formula & symmetry & method & mean bond length at the W site for 15-fold coordination [angstrom] & mean bond length at the Mn site for 15-fold coordination [angstrom] \\
\hline
Co₄Mn₃WP₄ & Pm, No. 6 & DFT (PBE) & 2.740 & 2.719 \\